Nb6Zn2Mg3In (I4mm) by DFT (r2SCAN) -> calculated density 6.767 g cm⁻³, mean nearest-neighbor separation 2.817 Å, a 4.019 Å, unit-cell parameter c 26.61 Å, average distance from In to its 12 nearest neighbors 2.994 Å, average distance from Mg to its 12 nearest neighbors 3.017 Å
Ta3NbRu5Co (Cm) by DFT (r2SCAN) -> calculated density 13.27 g cm⁻³, mean nearest-neighbor separation 2.604 Å, a 14.21 Å, unit-cell parameter b 4.204 Å, unit-cell parameter c 5.356 Å, β (conventional cell) 110.2 degrees
InGaZnO4 (Cm) by DFT (r2SCAN) -> calculated density 6.352 g cm⁻³, mean nearest-neighbor separation 1.986 Å, average distance from Zn to its 4 nearest neighbors 1.992 Å; vs experiment: InGaZnO4 (R-3m): density = 6.1 g/cm³ (single crystal, epitaxial film, X-ray reflectivity)
Si3GeO8 (P2_12_12) by hybrid DFT (HSE06) -> calculated density 2.584 g cm⁻³, mean nearest-neighbor separation 1.621 Å, a 7.093 Å, unit-cell parameter b 7.165 Å, unit-cell parameter c 7.203 Å, average distance from Si to its 4 nearest neighbors 1.612 Å
Sc4Pb5Ge3 (Cm) by DFT (PBEsol) -> calculated density 8.818 g cm⁻³, mean nearest-neighbor separation 2.935 Å, a 8.349 Å, unit-cell parameter b 8.360 Å, unit-cell parameter c 8.015 Å, β (conventional cell) 105.1 degrees
RuOsTe2Se2 (C2) by DFT (r2SCAN) -> calculated density 9.257 g cm⁻³, mean nearest-neighbor separation 2.542 Å, a 10.32 Å, unit-cell parameter b 7.865 Å, unit-cell parameter c 7.873 Å, β (conventional cell) 127.7 degrees
Mg2CdHgZn2Te6 (C2) by DFT (PBEsol) -> calculated density 5.469 g cm⁻³, mean nearest-neighbor separation 2.719 Å, a 6.320 Å, unit-cell parameter b 19.13 Å, unit-cell parameter c 6.319 Å, β (conventional cell) 90.19 degrees
Ba6ScPbO2 (Fm-3m) by DFT (r2SCAN) -> calculated density 5.454 g cm⁻³, mean nearest-neighbor separation 2.992 Å, a 11.05 Å, average distance from Sc to its 12 nearest neighbors 3.907 Å, average distance from Pb to its 12 nearest neighbors 3.907 Å
Ti5MoN6 (I4/mmm) by DFT (r2SCAN) -> calculated density 5.012 g cm⁻³, mean nearest-neighbor separation 2.035 Å, a 5.768 Å, unit-cell parameter c 8.353 Å, average distance from Mo to its 4 nearest neighbors 2.050 Å, average distance from Ti to its 4 nearest neighbors 2.057 Å
MgHgS2 (Pmn2_1) by DFT (r2SCAN) -> calculated density 4.949 g cm⁻³, mean nearest-neighbor separation 2.475 Å, a 4.105 Å, unit-cell parameter b 8.159 Å, unit-cell parameter c 5.790 Å, average distance from S to its 4 nearest neighbors 2.509 Å
FeNi5W2 (I4/mmm) by DFT (PBEsol) -> calculated density 12.91 g cm⁻³, mean nearest-neighbor separation 2.494 Å, a 4.988 Å, unit-cell parameter c 7.410 Å, average distance from Fe to its 12 nearest neighbors 2.537 Å, average distance from Ni to its 12 nearest neighbors 2.537 Å
KV2Br5Cl (Cm) by DFT (r2SCAN) -> calculated density 3.481 g cm⁻³, mean nearest-neighbor separation 2.590 Å, a 6.718 Å, unit-cell parameter b 11.39 Å, unit-cell parameter c 7.191 Å, β (conventional cell) 92.94 degrees